Simulation summary

## Hg2SbF5 in P1
r2SCAN+rVV10 results
hole effective mass mh* at 12° to the [11−1] axis: 0.63 m₀
hole effective mass mh* at 10° to the [011] axis: 1.6 m₀
hole effective mass mh* at 14° to the [1−10] axis: 5.4 m₀

## anorthite (CaAl2Si2O8) in P-1
r2SCAN results
elastic constant C45: -10.0 GPa
elastic constant C46: -8.3 GPa
elastic constant C56: 1.4 GPa

## Sc4RhAu3 in Pmmm, No. 47
r2SCAN results
formation energy per atom: -0.9 eV/atom

## SrCa3(CO3)4 in R32
r2SCAN results
average Sr Bader charge: 1.70 e
average Ca Bader charge: 1.67 e
average C Bader charge: 2.38 e
average O Bader charge: -1.35 e